Calculated properties

5-cation-layer unsupported (011) slab of polar Pmn2_1 HfO2, indexed with a = 3.4 Å, b = 5.1 Å, c = 3.8 Å, 1 × (adsorbed F⁻ on the P+ face, F_O on the P− face) per 43 Å² cell by r2SCAN on r2SCAN+rVV10 geometries (remark: not checked against measurements; includes the effect of the field from its faces' net charge; it may have no barrier to the lower form; rough, as the bare film leaves this phase; only metastable) => energy of reaction of HF with the clean slab to give surface charges and H2O, per charge pair (negative if downhill) -0.463 eV
isolated slab with 8 metal-atom layers built from bulk ferroelectric Pca21 ZrO2 in the (011) orientation, polar axis: c, adsorbate: O as peroxide, atoms added per face per cell: 3, cell area: 38 Å² by PBEsol on r2SCAN+rVV10 geometries (remark: not checked against measurements; includes the effect of the field from its faces' net charge; rough, as the bare film leaves this phase) => E_ads per O bound as peroxide (vs. bare film + O2, negative if favorable) 0.603 eV
freestanding (001)-oriented tetragonal Hf0.5Zr0.5O2 (P42/nmc) thin film with a thickness of 2 cation layers, orientation referred to a 3.6 Å × 3.6 Å × 5.2 Å cell, cation planes alternately Hf and Zr, 2 surface O per 26 Å² on each face replaced with 2 F apiece by PBEsol on r2SCAN+rVV10 geometries (remark: not checked against measurements; the film left that phase as it relaxed, and what it became depends on the search; the bare film was held to its symmetry) => reaction energy relative to the bare film per O replaced by 2 F, consuming HF and releasing H2O (negative if favorable) -2.035 eV